Calculations on tetragonal CaCu2GeSe4 [I-4, No. 82] with PBEsol (remark: doubtful: the gap is so narrow that the bands may be inverted) yield a hole effective mass (harmonic mean over directions) of 0.214 m₀.
With PBEsol, we obtain for rhombohedral K2NbO6Ta [R3m, No. 160] (remark: doubtful) a hole effective mass (harmonic mean over directions) of 1.440 m₀.
Calculations on hexagonal MoS2Se2W [P-6m2, No. 187] with PBE yield a hole effective mass (harmonic mean over directions) of 0.753 m₀.
Calculations on tetragonal yttrium niobate [P4/nbm, No. 125] with RPBE (remark: doubtful) yield a hole effective mass (harmonic mean over directions) of 5.545 m₀.
Calculations on rhombohedral thallium hexafluoroarsenate [R-3, No. 148] with r2SCAN (remark: doubtful) yield a hole effective mass (harmonic mean over directions) of 3.192 m₀.
Calculations on In2AlN3 [P-3m1] (+2.4% uniaxial strain along [11-20], other dimensions held) with PBE (remark: doubtful) yield a hole effective mass (harmonic mean over directions) of 0.636 m₀.
With r2SCAN+D3(BJ), we obtain for monoclinic AlGaP2 [Cm, No. 8] a hole effective mass (harmonic mean over directions) of 0.375 m₀.
Calculations on tetragonal BaCaO6Ti2 [P4/mmm, No. 123] (at a pressure of 12 GPa) with PBE (remark: doubtful) yield a hole effective mass (harmonic mean over directions) of 1.178 m₀.
Calculations on orthorhombic Mo3S8W [Pmm2, No. 25] ((010) biaxial strain, ε = +0.8%) with PBE+D3(BJ) yield a hole effective mass (harmonic mean over directions) of 0.669 m₀, a ΔE vs. the undeformed cell of 1.784 meV atom⁻¹ and a mean in-plane stress (negative in compression) of 2.239 GPa.
With PBE, we obtain for monoclinic BInN4Y2 [Cm, No. 8] (remark: doubtful: the gap is so narrow that the bands may be inverted) a hole effective mass (harmonic mean over directions) of 1.174 m₀.
Calculations on wurtzite BP [P63mc] (+1% biaxial strain in the (0001) plane, other dimensions held) with GFN1-xTB (tight binding) yield a hole effective mass (harmonic mean over directions) of 0.285 m₀, a ΔE vs. the undeformed cell of 3.186 meV atom⁻¹ and a mean in-plane stress (negative in compression) of 4.171 GPa.
Calculations on orthorhombic AsGa7P6 [Imm2, No. 44] (-2% [100] uniaxial strain) with PBE yield a hole effective mass (harmonic mean over directions) of 0.205 m₀, a ΔE vs. the undeformed cell of 3.691 meV atom⁻¹ and a σ (uniaxial, tension positive) of -2.686 GPa.
With PBE, we obtain for orthorhombic lithium trisulfide [Cmc2_1, No. 36] a hole effective mass (harmonic mean over directions) of 1.379 m₀.
With PBEsol, we obtain for rhombohedral GeSi4 [R3m, No. 160] (+2.25% [11-20]/[1-100] shear strain) (remark: doubtful: the gap is so narrow that the bands may be inverted) a hole effective mass (harmonic mean over directions) of 0.190 m₀.
Calculations on GeSn3O8 [P-4m2] with PW91 yield a hole effective mass (harmonic mean over directions) of 2.462 m₀.
With r2SCAN, we obtain for monoclinic CLiO2 [P2_1/c, No. 14] a hole effective mass (harmonic mean over directions) of 1.766 m₀.